Calculated properties

With r2SCAN, of the electrons alone, at long wavelengths, we obtain for FrLaO2 [#122] an optical refractive index of 1.847 and a birefringence of 0.043. When Ga2O3 (β, C2/m) is measured, the refractive index is 1.95 (at 589 nm). With r2SCAN, of the electrons alone, at long wavelengths, we obtain for Ga2O3 (gallium sesquioxide) [#4] an optical refractive index of 1.970 and a birefringence of 0.029. Calculations on WRe2Se4 [P-1] with r2SCAN, of the electrons alone, at long wavelengths yield an optical refractive index of 3.364 and a birefringence of 0.203. Calculations on Sr2CeTa2N6 [#139] with r2SCAN, of the electrons alone, at long wavelengths yield an optical refractive index of 2.953 and a birefringence of 0.407. With r2SCAN, of the electrons alone, at long wavelengths, we obtain for TaO2Cl (tantalum dioxide chloride) [#63] an optical refractive index of 2.003 and a birefringence of 0.341. With r2SCAN, of the electrons alone, at long wavelengths, we obtain for CsRbO2 [#15] an optical refractive index of 1.682 and a birefringence of 0.073. With r2SCAN, of the electrons alone, at long wavelengths, we obtain for LiBeAs [#129] an optical refractive index of 2.843 and a birefringence of 0.319. With PBEsol, of the electrons alone, at long wavelengths, we obtain for NaLi2BN2 [#139] an optical refractive index of 1.863 and a birefringence of 0.252. Calculations on monoclinic double perovskite strontium yttrium niobate with r2SCAN, of the electrons alone, at long wavelengths yield an optical refractive index of 2.057 and a birefringence of 0.010. Calculations on Rb2Be2Si2O7 [#34] with r2SCAN, of the electrons alone, at long wavelengths yield an optical refractive index of 1.549 and a birefringence of 0.016. Calculations on K5HfTe3Cl3 [#11] with r2SCAN, of the electrons alone, at long wavelengths yield an optical refractive index of 2.244 and a birefringence of 1.034. With r2SCAN, of the electrons alone, at long wavelengths, we obtain for K2SnF6 (dipotassium hexafluorostannate) [#159] an optical refractive index of 1.410 and a birefringence of 0.013. Calculations on KBaP [#189] with r2SCAN, of the electrons alone, at long wavelengths yield an optical refractive index of 2.637 and a birefringence of 0.044. Calculations on CeZr2O6 [#29] with r2SCAN, of the electrons alone, at long wavelengths yield an optical refractive index of 2.379 and a birefringence of 0.057. With r2SCAN, of the electrons alone, at long wavelengths, we obtain for triclinic zinc molybdenum oxide an optical refractive index of 1.883 and a birefringence of 0.063. Measurements on TaSbO4 (stibiotantalite, Pna21) find a refractive index of 2.404 (at 589 nm, middle principal value, natural mineral) and a size of the birefringence of 0.08 (single crystal, at 589 nm). With r2SCAN, of the electrons alone, at long wavelengths, we obtain for TaSbO4 [#9] an optical refractive index of 2.310 and a birefringence of 0.162. Calculations on Li2ZrTeO6 [R3] with r2SCAN, of the electrons alone, at long wavelengths yield an optical refractive index of 1.993 and a birefringence of 0.042. With r2SCAN, of the electrons alone, at long wavelengths, we obtain for delafossite copper scandium oxide [#166] an optical refractive index of 2.344 and a birefringence of 0.189. Calculations on Ag3(SeO4)Cl [#215] with r2SCAN, of the electrons alone, at long wavelengths yield an optical refractive index of 2.018 and a birefringence of 0.000. With r2SCAN, of the electrons alone, at long wavelengths, we obtain for Na2TiO3 [#15] an optical refractive index of 1.767 and a birefringence of 0.245. Calculations on RbAlF4 (rubidium tetrafluoroaluminate) [#38] with r2SCAN, of the electrons alone, at long wavelengths yield an optical refractive index of 1.392 and a birefringence of 0.015. With r2SCAN, of the electrons alone, at long wavelengths, we obtain for Na3VO4 [R3c] an optical refractive index of 1.679 and a birefringence of 0.012. With r2SCAN, of the electrons alone, we obtain for LiLuO2 [#141] an optical refractive index of 1.911 and a birefringence of 0.014. Calculations on LiScS2 [#166] with r2SCAN, of the electrons alone, at long wavelengths yield an optical refractive index of 2.481 and a birefringence of 0.338.